First-principles data

With ωB97X-D3(BJ), we obtain for gaseous Zr(NMe2)3(OSiH3)⁺ (doublet, cation of: tris(dimethylamido)(siloxo)zirconium) a shortest Zr-N distance (center to ligand) of 1.994 Å, a longest Zr-N distance (center to ligand) of 2.252 Å, a Zr-O distance of 1.929 Å, a smallest N-Zr-N angle of 99 degrees, a largest N-Zr-N angle of 117 degrees and a smallest N-Zr-O angle of 104 degrees.